According to ωB97M-V//ωB97X-D3(BJ), gaseous CoF(CO)3 (name: tricarbonylfluorocobalt) has a Co 3d character of the excess-electron orbital in the relaxed anion of 67 %, a C 2p character of the excess-electron orbital in the relaxed anion of 14 %, an O 2p character of the excess-electron orbital in the relaxed anion of 7 %, a F 2p character of the excess-electron orbital in the relaxed anion of 5 %, a C 2s character of the excess-electron orbital in the relaxed anion of 5 % and a root-mean-square orbital radius r_rms of the excess electron (relaxed anion) of 1.4 Å.
According to ωB97M-V//ωB97X-D3(BJ), gaseous CoCp(C2H4)2 (name: (cyclopentadienyl)bis(ethylene)cobalt) (remark: spin-contaminated) has a Co 3d character of the excess-electron orbital in the relaxed anion of 73 %, a C 2p character of the excess-electron orbital in the relaxed anion of 24 % and a root-mean-square orbital radius r_rms of the excess electron (relaxed anion) of 1.5 Å.
According to ωB97M-V//ωB97X-D3(BJ), gaseous CoCl2(tmeda) (name: dichloro(tetramethylethylenediamine)cobalt) has a Co 3d character of the excess-electron orbital in the relaxed anion of 91 %, a Cl 3p character of the excess-electron orbital in the relaxed anion of 5 % and a root-mean-square orbital radius r_rms of the excess electron (relaxed anion) of 1.1 Å.
At the ωB97M-V//ωB97X-D3(BJ) level, gaseous Co(CO)2(NO)(NH3) (name: amminedicarbonyl(nitrosyl)cobalt) (remark: spin-contaminated; the ion is at best metastable) shows a Co 3d character of the excess-electron orbital in the relaxed anion of 82 %, a N 2p character of the excess-electron orbital in the relaxed anion of 6 % and a root-mean-square orbital radius r_rms of the excess electron (relaxed anion) of 1.2 Å.